the gas-phase dissociation SeHMe → SeH + CH3 | CCSD(T)//ωB97X-D3(BJ) (remark: not checked against measurements) | bond dissociation energy D_0 2.62 eV
reaction TeF2(g) → TeF(g) + F(g) | CCSD(T)//ωB97X-D3(BJ) (remark: not checked against measurements) | bond dissociation energy D_0 3.70 eV